Calculated properties

With PBEsol ΔSCF on r2SCAN+rVV10 geometries, we obtain for an S atom (bonded to 2 H, and to Ni of the surface) of intact adsorbed H2S on clean NiAl(110) (1.08 nm⁻² coverage) (remark: not checked against measurements) a S 2p3/2 BE shift from S with 2 bonded H neighbors in H₂S vapor (WF of the adsorbate-free surface added) of -1.45 eV.
With DD-PBE0, we obtain for amorphous indium gallium oxide (In:Ga = 1:1) with self-trapped holes forming a peroxide defect of charge +2 (on atoms at most a few Å from an O site at the VB maximum, starting bond distances to Ga/In/In = 1.91/2.04/2.13 Å) (remark: a learned potential made the glass; not checked against measurements, and a related check on crystals missed; one site in one model) a (2+/0) level's depth below the conduction band minimum of 2.35 eV and a (2+/0) level relative to the valence band maximum of 1.42 eV.
With B3LYP-D4/C-PCM with 12 explicit outer waters, we obtain for the monocation [Ru(C₂H₄NO₂)₂(H₂O)₂]⁺ in water solution (octahedral, doublet, ligand bound by 2 amine N and 2 carboxyl O; ligand, in any protonation state: glycinate) an avg. d(Ru–O_carboxyl) of 2.013 Å, a mean ruthenium–amine nitrogen bond length of 2.120 Å, a d_avg(Ru–OH₂) of 2.063 Å, a count of donated hydrogen bonds to outer-sphere water of 6 and a number of solute–outer water hydrogen bonds with the solute as acceptor of 4.
Calculations on the reaction ZrH* + F* + H2(g) → ZrH2* + HF(g) at a top Zr atom (originally bonded to already come out onto the surface, 6.4 Å from its site, and has 6 F) on F-terminated m-ZrO₂(1̄11) (18.0 F nm⁻²) (reconstructed surface, 1.33 nm² cell) with rev-vdW-DF2//r2SCAN+rVV10 (remark: not checked against measurements; includes a rearrangement of the surface; the surface has many rebuilt forms, and lower ones may exist; the surface is metastable, as it has a lower form) yield a reaction energy of the ligand uptake step of 1.72 eV.
With transition-state theory on optB88-vdW//r2SCAN+rVV10, we obtain for the reaction O-H* + Ru(tmm)(CO)3 → O-Ru(CO)3(tmm·H)* (Ru(tmm)(CO)3 = tricarbonyl(trimethylenemethane)ruthenium) at a full inhibitor layer of 2,2,6,6-tetramethyl-3,5-heptanedione (enol) (bound by Hthd + OH* → C11H19O2* + H2O; 1.4 per nm²) on a-SiO₂ (4.1 OH/nm²) (1.45 nm² surface unit cell, gas-phase pressure of 10 Pa) (remark: not checked against measurements; an unconfirmed saddle; one patch of a glass that a learned potential made; the reference layer relaxed to a lower form; the slab has a lower form; with estimated vibrations) an Arrhenius activation energy at 250 °C, relative to the adsorbed state of 1.87 eV, a log10 of the first-order rate constant for reaction of the adsorbed species, in s⁻¹, at 250 °C of -6.1, a log10(k_rev/s⁻¹) at 250 °C of 5.1 and a log10 of the forward turnover frequency in s⁻¹ at 250 °C, neglecting the reverse reaction of -13.3.
Calculations on SiMe3(OMe) adsorbed on Mo(110), with half a layer of O in threefold hollows (2×1) (coverage 0.89 per nm², reacted: split into SiC3H9 (on O) and CH3O (on Mo), 1 Si-O bond opened) with vdW-DF2 (remark: not checked against measurements; other products may be lower) yield a reactive adsorption energy from the gas (negative if exothermic) of -1.45 eV.
With r2SCAN+rVV10, we obtain for wurtzite AlN with In on 4.17% of the cation sites and Y on 4.17% of the cation sites (stress-free, one quasi-random Al44In2Y2N48 cell, single domain) (remark: not checked against measurements) a second-order elastic constant C11 of 370 GPa, a second-order elastic constant C12 of 140 GPa, a second-order elastic constant C13 of 112 GPa, a second-order elastic constant C33 of 350 GPa and a second-order elastic constant C44 of 110 GPa.
With ωB97M-V//ωB97X-D3(BJ), we obtain for the gas-phase dissociative ionization e⁻ + Ga(MeCp)Me → Ga(MeCp) + CH3⁺ + 2 e⁻ (remark: not checked against measurements) a 0 K thermochemical limit for the reaction of 10.02 eV.
With r2SCAN ΔSCF on r2SCAN+rVV10 geometries, we obtain for a surface O atom (bonded to 3 Zn, and to N of the adsorbate; 1.7 Å below the adsorbate-free surface's top heavy atom) beside reacted NF3 (split into NO (with O from the slab, on O), F (on In and Zn) and 2 × F (on Ga)) on bare amorphous InGaZnO4 (coverage 0.86 per nm²) (remark: its lab check passed, but had no case like this; one small patch, and a learned potential made the glass; other products may be lower) an initial-state component of the O 1s binding energy shift with respect to the substrate line of 1.60 eV.
With r2SCAN+rVV10, we obtain for the reaction Br* + H* → HBr (ligand's removal by adsorbed hydrogen; following HBr → Br* + H*) on bare Ir(111) facet (surface cell area 1.02 nm²) (remark: not checked against measurements) an activation barrier of 1.57 eV, a barrier for the back reaction of the adsorbed products of 0.02 eV and an overall barrier height, largest energy difference between any state and a later, higher one, counting desorption of 2.02 eV.
With LAK on r2SCAN geometries, we obtain for a Zn atom (bonded to 4 O at 1.94 to 2.07 Å) in amorphous In-Ga-Zn-O (In:Ga:Zn = 1:1:4) (quenched structure 3, no defects) (remark: such values missed their lab check; a learned potential made the glass) a zinc-67 quadrupolar coupling C_Q of -18.9 MHz.
Calculations on the transition state of the gas-phase ligand exchange Ni(CH2CHCH2)Cp + AlH3 → NiHCp + AlH2(CH2CHCH2) (singlet path, step 1 of 2) with ωB97X-D3(BJ) (remark: spin-contaminated) yield a magnitude of the imaginary vibrational frequency of 284 cm^-1, a length of the additional Ni-Al bond between the two reactants of 2.63 Å, a MBO of the extra Ni–Al bond between the two reactants of 0.24, a q_Hirshfeld (first reactant fragment) of 0.23 e and a magnitude of the net spin population on the first reactant's atoms of 0.02.
Calculations on a carbon dopant on an oxygen site complexed with a germanium dopant on an indium site in cubic In₂O₃ (charge state +3, at the In site coordinated by 6 O at 2.13–2.23 Å) with r2SCAN yield an atoms-in-molecules (AIM) charge of one oxygen atom 4.3 Å from the defect's center of -1.28 e.
Calculations on the reaction O-H* + Zr(NMe2)4 → O-Zr(NMe2)3* + HNMe2 (Zr(NMe2)4 = tetrakis(dimethylamido)zirconium) on a-Al₂O₃ (7.2 OH/nm²) (1.11 nm² surface unit cell, gas-phase pressure of 10 Pa) with transition-state theory on rev-vdW-DF2//r2SCAN+rVV10 (remark: this method missed its lab check on sticking probabilities; crowded by its periodic images; one patch of a glass that a learned potential made; the slab has a lower form) yield a log10(k_rev/s⁻¹) at 250 °C of 5.5 and a log10 of the fraction of impinging molecules that react at 250 °C of 0.0.
With rev-vdW-DF2, we obtain for an adsorbate layer of C₆H₆ on Si-terminated C54-type TiSi₂(111) (1.82 nm² surface supercell) a work function for an areal density of 0.6 adsorbates per nm² of 4.47 eV, a mean Bader charge per adsorbate at 0.6 per nm² of 0.02 e, a work function for an areal density of 1.1 adsorbates per nm² of 4.39 eV, a mean Bader charge per adsorbate at 1.1 per nm² of 0.00 e, a work function for an areal density of 1.7 adsorbates per nm² of 4.35 eV and a mean Bader charge per adsorbate at 1.7 per nm² of -0.01 e.
Calculations on an antiparallel bilayer of InSe in AbbA CbbC stacking (sites labeled bottom to top, uppercase for anions and lowercase for cations) with r2SCAN+rVV10 (remark: not checked against measurements) yield an energy relative to AbbA BaaB stacking of 0.60 meV per unit cell.
Calculations on the Σ7 (321)[-111] symmetric tilt grain boundary in diamond-cubic Ge with r2SCAN (remark: not checked against measurements) yield a separation work of 1.81 J m-2.
With LDA, we obtain for Pca2₁ Hf₀.₅Zr₀.₅O₂ with 6.25% Zn on cation sites, compensated by vacancies on 3.12% of O sites (zero pressure, one Hf₁₅Zr₁₅Zn₂O₆₂ SQS) (remark: not checked against measurements) a BH of 216 GPa and a Hill average of the shear modulus, μH of 95 GPa.
Calculations on the gas-phase reaction RuCl3 + SiH4 → RuHCl2 + SiH3Cl with ωB97M(2)//PBE0-D3(BJ) (remark: not checked against measurements; the reactants first form a complex; oxidative addition wasn't searched) yield a one-step activation enthalpy at 298 K relative to the separated reactants of -17.0 kJ mol⁻¹.
With ωB97M-V/SMD//B3LYP-D4 with no outer waters, we obtain for the aqueous conversion of [NbO(OH)4(H2O)]⁻ (distorted octahedral, singlet) to [NbO2(OH)2]⁻ (tetrahedral, singlet) (water gained or lost referenced to the liquid) (remark: not checked against measurements) a standard Gibbs energy difference (products − reactants) at 25 °C of 4.4 kJ mol⁻¹.
With ωB97X-D3(BJ), we obtain for gaseous CFCl2Br⁺ (doublet, in loosely held pieces, cation of: bromodichlorofluoromethane) a Hirshfeld charge of the carbon atom of 0.24 e, a Hirshfeld charge of the fluorine atom of 0.08 e, a charge on each chlorine atom by Hirshfeld partitioning of 0.30 e, a Hirshfeld charge of the bromine atom of 0.08 e, a spin population (Hirshfeld) of the carbon atom of 0.00 and a spin population (Hirshfeld) of the fluorine atom of 0.00.
With ωB97M-V/SMD//B3LYP-D4, we obtain for the aqueous cleavage of the Si-Ge bond of SiHF2-GeH3 (a cluster model of SiGe) by HF (3 further explicit waters, etchant at 1 mol/L, associative path) (remark: this method missed its lab check; in ωB97M-V/SMD it lies below a neighboring minimum, so is no barrier from that side) a Gibbs free energy of the first transition state (Si-F bond formation and H transfer) relative to the separated reactants at 25 °C of 25.7 kJ mol⁻¹.
With r2SCAN, we obtain for a vacancy of O next to interstitial H in monoclinic ZrO2 [P21/c] (charge -1, at a 4-fold site of O, C1 symmetry, atom: the defect's H, with 3 Zr and 2 O as neighbours) (remark: the structure may be metastable in r2SCAN) a largest eigenvalue of the on-site force-constant matrix (all other atoms held fixed) of 7.65 eV/Å², a second-largest eigenvalue of the single-atom Hessian (all other atoms frozen) of 4.13 eV/Å², an on-site force constant along the softest direction (all other atoms fixed) of 1.35 eV/Å² and a harmonic zero-point energy difference (H minus D) of 55 meV.
Calculations on layered hexagonal GaN, held flat, with Hf substituted on 18.8% of cation sites and 6.25% of cation sites left vacant for charge compensation (zero pressure, one Ga₃₆Hf₉N₄₈ SQS) with LDA (remark: not checked against measurements) yield a lattice parameter a of 3.363 Å and a lattice parameter c of 4.599 Å.